First-principles data

Within r2SCAN+rVV10, WMo3S2Te6 (Imm2) (+1.5% biaxial strain in the (010) plane) (remark: doubtful: two programs disagree under rev-vdW-DF2) is found to have a strain energy E<sub>s</sub> of 5.613 meV/atom.

orthorhombic BaGa<sub>4</sub>O<sub>7</sub> (Pmn2<sub>1</sub>) ((001) in-plane biaxial strain of +0.5%) was studied in DD-r2SCANH, where its calculated E<sub>g</sub>^dir equals 6.114 eV.

tetragonal ordered Mg<sub>0.2</sub>Cd<sub>0.8</sub>O (I4/m) (uniaxial ε_[100] = +2%, ε<sub>⊥</sub> = 0) was studied in HSE06 hybrid DFT, where its average nearest-neighbor distance equals 2.242 angstrom, its shortest Mg–X distance (X in the first shell) equals 2.164 angstrom and its maximum first-shell Mg–neighbour separation r<sub>max</sub> equals 2.318 angstrom.

Within r2SCANh, tetragonal Cs<sub>2</sub>Se<sub>4</sub>U (I4/mmm) is found to have a calculated band-gap energy of 0.94 eV.

Within HSE06 hybrid DFT, monoclinic BaLaNiO<sub>6</sub>Sb (Cm) (fixed BaLaNiBiO<sub>6</sub> cell) is found to have a magnetization M of 0.20 μB per atom.

Within MS-B86bl, orthorhombic MnNi<sub>3</sub>Sc<sub>2</sub> (Cmmm) is found to have a magnetization M of 0.72 μB per atom.

Within PET-OMat-S (machine-learned potential), orthorhombic Ag<sub>2</sub>BiK<sub>3</sub>NaSb (Imm2) is found to have a bulk modulus K of 17 GPa.

TaMoAuAl5 (Pmm2) (+1% biaxial strain in the (100) plane, other dimensions held) was studied in HSE06 hybrid DFT, where its calculated band-gap energy equals 0.00 eV.

monoclinic ordered HfZr<sub>0.25</sub>Ti<sub>0.75</sub>O (Cm) (under biaxial strain of +1.6% in the (010) plane, other dimensions fixed) was studied in r2SCAN meta-GGA, where its average nearest-neighbor distance equals 2.248 angstrom, its shortest O–X distance (X in the first shell) equals 2.179 angstrom and its maximum first-shell O–neighbour separation r<sub>max</sub> equals 2.372 angstrom.

monoclinic C<sub>22</sub>Cl<sub>14</sub> (C2/m) was studied in HSE06+D3 (remark: doubtful: it relaxed to a cell whose proportions differ from the given one's by over 8%), where its calculated E<sub>g</sub>^dir equals 2.592 eV.

monoclinic BiCoNb<sub>3</sub> (P2<sub>1</sub>/m) was studied in PET-OMat-S (machine-learned potential), where its cell volume per atom equals 18.9 A^3/atom.

tetragonal Fe<sub>5</sub>Pt<sub>2</sub>Rh (I4/mmm) was studied in MACE-MPA-0 (machine-learned potential) (remark: without LO-TO splitting), where its top zone-centre optical mode equals 236 1/cm.

Within r2SCAN meta-GGA, TiCu2 (Cmcm) is found to have a density of states N(E) averaged over approximately E<sub>F</sub> ± 0.2 eV of 0.512 states/eV per atom.

Within HSE06 hybrid DFT, a two-dimensional structure of BiInSnTe<sub>4</sub> (remark: doubtful) is found to have an ionization energy of 5.38 eV.

monoclinic Ag<sub>5</sub>Pd<sub>4</sub> (C2/m) ((001) in-plane biaxial strain of -1.5%) was studied in r2SCAN meta-GGA, where its density of states N(E) averaged over approximately E<sub>F</sub> ± 0.2 eV equals 0.288 states/eV per atom, its strain energy E<sub>s</sub> equals 4.187 meV/atom and its mean in-plane stress σ<sub>∥</sub> (positive = tensile) equals -2.727 GPa.

Within vdW-DF-cx, rhombohedral I<sub>6</sub>Na<sub>2</sub>Pd (R-3) is found to have a reciprocal of the direction-averaged inverse hole effective mass of 0.521 mₑ.